At the PET-MAD-S 1.6 (machine-learned potential) level, TaCsCl3 in P63/mmc, No. 194 shows a ΔH_f of -1.44 eV/atom.